Computed values

Ba2MgAs2 (Cmc21), (100) surface, 6.8 Å film by HSE12s → electron affinity 2.96 eV
(010) CsAuS surface (Cmcm, orthorhombic), slab thickness = 8.4 Å by MS2 → electron affinity 1.94 eV
(100) silver tetrathioarsenate surface (Pmn2₁, orthorhombic), slab thickness = 15.5 Å by BLYP+D3 → electron affinity 4.15 eV
YMoN3 (Ama2), (100) surface, 11.2 Å film by r²SCAN+SOC → electron affinity 2.88 eV
Hg4ZnSe2Te3 (R3m), (11-20) surface, 4.4 Å film by HISS → electron affinity 3.56 eV
(101̄1) MgZn₂N₂ surface (P3̄m1, trigonal), slab thickness = 12.8 Å by r²SCAN+D3(BJ) → electron affinity 3.19 eV
(110) Cs₂RbGaF₆ surface (Fm3̄m, cubic), slab thickness = 6.5 Å by hybrid DFT (HSE06) → electron affinity 1.30 eV
(010) Ga₃P₂As surface (Cc, monoclinic), slab thickness = 5.8 Å by HISS → electron affinity 4.73 eV
(100) V₂AgO₆ surface (P1̄, triclinic), slab thickness = 13.8 Å by HISS (remark: doubtful) → electron affinity 6.02 eV
InGa2Al3P6 (C2), (100) surface, 11.7 Å film by DFT (r2SCAN) → electron affinity 4.29 eV
(0001) CdPbO₃ surface (R3̄, rhombohedral), slab thickness = 10.0 Å by mBEEF → electron affinity 5.53 eV
(100) MgCd₄O₅ surface (I4̄, tetragonal), slab thickness = 11.8 Å by HSE03 → electron affinity 5.46 eV
(100) BaSrCdAs₂ surface (Cmc2₁, orthorhombic), slab thickness = 6.7 Å by hybrid DFT (HSE06) → electron affinity 2.98 eV
(010) InGa₄P₄As surface (Cm, monoclinic), slab thickness = 3.9 Å by hybrid DFT (HSE06) → electron affinity 3.41 eV
(101̄0) CsNiI₃ surface (P6₃/mmc, hexagonal), slab thickness = 6.8 Å by DFT-PBEsol (remark: not the ground state) → electron affinity 3.97 eV
(112̄0) CdAlSbSe surface (R3m, rhombohedral), slab thickness = 10.8 Å by mBEEF → electron affinity 3.96 eV